r2SCAN+D3(BJ) predicts that a neutral aluminum vacancy in Ga3AlSe2S2 in #156 (supercell size: 32 atoms) has a mean outward shift of the defect site's first shell of neighbours of 0.036 Å and a largest shift of a host atom of 0.707 Å.

r2SCAN predicts that a neutral lanthanum vacancy (site 1 of 2) in La8Ge5As in #82 (supercell size: 28 atoms) has a mean outward shift of the defect site's first shell of neighbours of 0.000 Å and a largest shift of a host atom of 0.419 Å.

r2SCAN gives a neutral carbon vacancy (next to 6 Nb) in Nb2WTiC4 in #160 (supercell size: 32 atoms) a mean outward shift of the defect site's first shell of neighbours of 0.051 Å and a largest shift of a host atom of 0.136 Å.

r2SCAN predicts that a neutral Ti vacancy (site 7 of 9) in Ti13Si3 in Pmm2 (32-atom cell) has a mean outward shift of the defect site's first shell of neighbours of -0.111 Å and a largest shift of a host atom of 1.282 Å.

PBEsol gives a neutral cobalt vacancy in GdCo2Si2 in #139 (supercell size: 40 atoms) a mean outward shift of the defect site's first shell of neighbours of -0.210 Å and a largest shift of a host atom of 0.223 Å.

r2SCAN gives neutral phosphorus on the palladium site in PdMoP2 in #194 (supercell size: 32 atoms) a mean outward shift of the defect site's first shell of neighbours of -0.039 Å and a largest shift of a host atom of 0.065 Å.

PBEsol predicts that a neutral indium vacancy (site 1 of 2) in In2GaAl4P7 in #8 (supercell size: 28 atoms) has a mean outward shift of the defect site's first shell of neighbours of -0.247 Å and a largest shift of a host atom of 0.394 Å.

HSE06 gives a neutral Sb-on-Al antisite (site 2 of 6) in Al6P3As2Sb in Cm (72-atom cell) a mean outward shift of the defect site's first shell of neighbours of 0.273 Å and a largest shift of a host atom of 0.307 Å.

r2SCAN gives a neutral As vacancy (site 3 of 3) in La2Ni3AuAs4 in P-4m2 (40-atom cell) a mean outward shift of the defect site's first shell of neighbours of -0.291 Å and a largest shift of a host atom of 2.317 Å.

HSE06 predicts that a neutral aluminum vacancy (site 1 of 2) in In3AlN4 in #6 (supercell size: 32 atoms) has a mean outward shift of the defect site's first shell of neighbours of 0.371 Å and a largest shift of a host atom of 0.433 Å.

r2SCAN predicts that a neutral K vacancy in CsK2RhO2 in I4/mmm (30-atom cell) has a mean outward shift of the defect site's first shell of neighbours of 0.175 Å and a largest shift of a host atom of 0.554 Å.

r2SCAN gives neutral mercury on the zinc site in Hg2Zn2OF6 in #227 (supercell size: 44 atoms) a mean outward shift of the defect site's first shell of neighbours of 0.225 Å and a largest shift of a host atom of 0.323 Å.